W2VCr2N5 in R3m by DFT-PBEsol (remark: doubtful) -> net magnetic moment μ 0.39 Bohr magnetons per atom
VNbO4 in P-4m2 by WC -> net magnetic moment μ 0.33 Bohr magnetons per atom
BaYFeNiO5 in P4mm by PBEsol+SOC (remark: doubtful) -> net magnetic moment μ 0.34 Bohr magnetons per atom
Fe4Ge in I4/m, two-up, one-down spin sequence by DFT-PBEsol -> net magnetic moment μ 0.53 Bohr magnetons per atom
FeCo2PtN in P4/mmm, under 9 GPa by DFT-PBEsol -> net magnetic moment μ 1.16 Bohr magnetons per atom
CoAg in R-3m, magnetic moments reversed on every other (11-20) plane by DFT (LDA) -> net magnetic moment μ 0.00 Bohr magnetons per atom
SnMnO4 in P21/c by LMBJ -> net magnetic moment μ 0.00 Bohr magnetons per atom
Ba6Ni5O15 in R32, +2% biaxial strain in the (10-10) plane by AK13 -> net magnetic moment μ 0.08 Bohr magnetons per atom
Ni3Cu in Pmmn by DFT (LDA) -> net magnetic moment μ 0.36 Bohr magnetons per atom
YCr2Si2 in I4/mmm, +2% isotropic strain within the (001) plane by AM05 -> net magnetic moment μ 0.00 Bohr magnetons per atom
Co5NiCu4 in P3m1 by hybrid DFT (HSE06) -> net magnetic moment μ 1.04 Bohr magnetons per atom
HfFeNi6 in P4/mmm, uniaxial ε_[001] = +2%, ε⊥ = 0 by OFR2 -> net magnetic moment μ 0.61 Bohr magnetons per atom
Co2Ag2CuRu in C2/m by DFT (r2SCAN) -> net magnetic moment μ 0.91 Bohr magnetons per atom
MnCu4S5 in I-4, +1% isotropic strain within the (001) plane by DFT-PBEsol (remark: doubtful: the smearing may have much effect on the result) -> net magnetic moment μ 0.10 Bohr magnetons per atom
VSn3Se8 in P-3m1, -0.75% isotropic strain within the (0001) plane by HSE06+D3(BJ) -> net magnetic moment μ 0.08 Bohr magnetons per atom
C14H8Fe2N6O4S4 in P-1 by DD-RSH-CAM -> net magnetic moment μ 0.05 Bohr magnetons per atom